| Crystal | Case | Functional | Shortest Pb–Se bond length, q = +1 [angstrom] | off-center distance of the Pb dopant, charge state +1 [angstrom] | Shortest Pb–Se bond length, q = 0 [angstrom] | off-center distance of the Pb dopant, charge state 0 [angstrom] | Shortest Pb–Se bond length, q = -1 [angstrom] | off-center distance of the Pb dopant, charge state -1 [angstrom] |
|---|---|---|---|---|---|---|---|---|
| 2H-WSe2 | Pb(W) center | DD-RSH-CAM | 2.70 | 0.10 | 2.70 | 0.08 | 2.68 | 0.18 |